{"compound": "MgYScPd3", "space_group": "No. 139", "method": "vdW-DF2", "atomic volume [Å³ per atom]": 20.0}
{"compound": "Ta3S4", "space_group": "P63/m", "method": "PET-MAD-S 1.6 (machine-learned potential)", "atomic volume [Å³ per atom]": 19.1}
{"compound": "Ga2Al2P3As", "space_group": "No. 35", "method": "HSE06", "atomic volume [Å³ per atom]": 21.0}
{"compound": "ScAg3P2O8", "space_group": "No. 12", "method": "vdW-DF-cx", "atomic volume [Å³ per atom]": 12.3}
{"compound": "Ba4SnGeBi4", "space_group": "Cm", "method": "r²SCAN", "atomic volume [Å³ per atom]": 38.8}
{"compound": "YInSe3", "space_group": "No. 11", "method": "PBEsol", "atomic volume [Å³ per atom]": 29.3}
{"compound": "CaLa2Zn3", "space_group": "No. 123", "method": "r²SCAN+D3(BJ)", "atomic volume [Å³ per atom]": 25.2}
{"compound": "ZrIr2Co", "space_group": "No. 12", "method": "HSE06", "atomic volume [Å³ per atom]": 14.4}
{"compound": "KRhSe2", "space_group": "No. 160", "method": "PBEsol", "atomic volume [Å³ per atom]": 22.4}
{"compound": "Sr2Bi2O2S3", "space_group": "No. 12", "method": "PBEsol", "atomic volume [Å³ per atom]": 22.2}
{"compound": "ScGe2Sb3Te8", "space_group": "No. 8", "method": "rVV10", "atomic volume [Å³ per atom]": 31.8}
{"compound": "InSiTe3", "space_group": "C2/m", "method": "MACE-MPA-0+D3(BJ) (machine-learned potential)", "atomic volume [Å³ per atom]": 30.8}
{"compound": "CdHgZn8S2Te8", "space_group": "No. 8", "method": "r²SCAN", "atomic volume [Å³ per atom]": 28.0}
{"compound": "MnCo4Al3", "space_group": "R-3m", "method": "PBEsol", "atomic volume [Å³ per atom]": 11.2}
{"compound": "NaAgC2", "space_group": "No. 123", "method": "r²SCAN", "atomic volume [Å³ per atom]": 18.3}
{"compound": "Co3RhAs4S4", "space_group": "No. 146", "method": "r²SCAN", "atomic volume [Å³ per atom]": 14.8}